Calculated properties

| Crystal | Space group | System | Method | Remark | Formation energy [eV per atom] | expt. |
|---|---|---|---|---|---|---|
| AlBNSb | Pmm2 | - | GGA-PBE | - | 0.02 | - |
| BaMg$_{4}$Si$_{3}$ | No. 123 | - | PET-MAD-S 1.6 (machine-learned potential) | - | -0.35 | - |
| LaTi$_{2}$NbO$_{7}$ | No. 63 | - | GGA-PBE | - | -2.92 | - |
| CdVBiO6 | P-1 | - | r²SCAN | doubtful: it includes the strain energy of another functional's geometry | -1.58 | - |
| Cs2LiSbI6 | Fm-3m | - | PET-OMat-S (machine-learned potential) | - | -1.13 | - |
| ZnCdAl | No. 99 | - | GGA-PBEsol | - | 0.10 | - |
| ordered Mg$_{0.5}$Zn$_{0.5}$Sn$_{2}$O$_{5}$ | No. 38 | - | GGA-PBE | - | -1.68 | - |
| TaMo$_{3}$S$_{6}$Se$_{2}$ | No. 6 | - | r²SCAN | doubtful: it includes the strain energy of another functional's geometry | -0.96 | - |
| Si$_{7}$C | No. 215 | - | PET-MAD-S 1.6 (machine-learned potential) | - | 0.17 | - |
| LuGe2TaO6 | Fm-3m | - | GGA-PBE | doubtful: it includes the strain energy of another functional's geometry | -1.88 | - |
| Cu$_{3}$In$_{5}$Al | No. 156 | - | MACE-MPA-0 (machine-learned potential) | - | 0.00 | - |
| Sr2ZrTiO6 | P4/mmm | - | GGA-PBEsol | doubtful: it includes the strain energy of another functional's geometry | -3.26 | - |
| ordered Hf$_{0.5}$Zr$_{0.25}$Ti$_{0.25}$O$_{2}$ | No. 25 | - | r²SCAN | doubtful: it includes the strain energy of another functional's geometry | -3.57 | - |
| ditantalum silicide | No. 140 | - | GGA-PBEsol | doubtful: it includes the strain energy of another functional's geometry | -0.59 | formation enthalpy -125.6 kJ/mol (298 K) |
| VTaNbC$_{3}$ | No. 164 | P$\bar{3}$m1 site ordering, fraction of unlike pairs = 33% | GGA-PBEsol | - | -0.57 | - |
| HfSiCSn | No. 156 | - | GGA-PBEsol | - | 0.68 | - |
| TiCrSe$_{2}$ | No. 164 | - | GGA-PBE | - | -0.69 | - |
| MnB$_{2}$O$_{4}$F | No. 145 | - | PBE+U | - | -2.57 | - |
| Pd$_{3}$P | No. 82 | - | PET-OMat-S (machine-learned potential) | - | -0.45 | - |
| Rb$_{3}$CoSi$_{4}$ | No. 59 | - | GGA-PBE | - | 0.06 | - |
| Ta$_{3}$VO$_{10}$ | No. 6 | - | DFT-LDA | - | -2.99 | - |
| Sn$_{2}$AlTaO$_{6}$ | No. 123 | - | GGA-PBE | - | -2.13 | - |
| La$_{2}$Ag$_{3}$Au$_{3}$Al$_{4}$ | No. 38 | - | MACE-MPA-0 (machine-learned potential) | - | -0.52 | - |
| LiZrTa | No. 194 | - | GGA-PBE | - | 0.34 | - |